[DFT (PBE)] tetragonal Hg₂Mg(110) slab [No. 139], 10.8 Å film: work function = 4.0 eV
[DFT (r2SCAN)] TiSb2, (101) film, about 11 Å thick, with Al for the outermost Sb: work function = 4.1 eV